Computed values

| Crystal | Case | Theory | Remark | Result |
|---|---|---|---|---|
| surface reaction Mo(CH2CHCHCH2)2_ads → Mo(CH2CHCHCH2)(CH2CHCCH2)_ads + H_ads on single-crystal Mo(110) | - | RPBE//rev-vdW-DF2 | - | activation barrier from the adsorbed reactant 0.64 eV |
| H atom transfer from adsorbed CH3NH to the Al-terminated NiAl(100) surface, leaving CH3N* | - | rev-vdW-DF2 | this method missed its lab check | activation barrier from the adsorbed reactant 1.17 eV |
| reaction Rh(EtCp)(chd)* → Rh(EtCp)* + chd* on Rh(111) precovered with 1.3 (EtCp) per nm² | 1.57 nm² cell, chd: 1,3-cyclohexadiene | rev-vdW-DF2 | this method missed its lab check on clean surfaces' barriers; a lower path may have been missed; only an estimate, as no saddle converged | activation barrier from the adsorbed reactant 2.77 eV; energy of the transition state relative to the gas-phase reactant 1.59 eV |
| surface reaction HCHO_ads → HCO_ads + H_ads on single-crystal Ir(100) | - | rev-vdW-DF2 | this method missed its lab check | activation barrier from the adsorbed reactant 0.00 eV; energy of the transition state relative to the gas-phase reactant -1.48 eV |
| RuCl4(a) → RuCl3(a) + Cl(a) on RuAl(110)-Al/Ru | - | rev-vdW-DF2 | this method missed its lab check; it probably has a faster way to split | activation barrier from the adsorbed reactant 0.51 eV; energy of the transition state relative to the gas-phase reactant -5.40 eV |
| breakdown of CH3OH already adsorbed on Co/Si-terminated CoSi2(110) into CH3* and OH* | - | rev-vdW-DF2 | this method missed its lab check | activation barrier from the adsorbed reactant 1.18 eV; energy of the transition state relative to the gas-phase reactant 0.51 eV |
| reaction CH2C(CH2)NC* → CH2CCH2* + CN* on Ni-terminated δ-Ni2Si(100) (axes b < a < c) precovered with 7.6 Si per nm² | periodic surface cell of 1.05 square nanometres | RPBE//rev-vdW-DF2 | the barrier may be too high, as the path starts above the reactants' lowest state | activation barrier from the adsorbed reactant 1.27 eV; reverse activation barrier from the separately adsorbed products 1.09 eV; energy of the transition state less that on the clean surface, both relative to the gas 0.25 eV |
| *HCOOH → *HCOO + *H on CH2CHCH2*-precovered Ru(0001), 2.9 CH2CHCH2* nm⁻² | periodic surface cell of 1.02 square nanometres | rev-vdW-DF2 | this method missed its lab check on clean surfaces' barriers | activation barrier from the adsorbed reactant 0.10 eV; reverse activation barrier from the separately adsorbed products 1.36 eV; energy of the transition state less that on the clean surface, both relative to the gas -0.17 eV |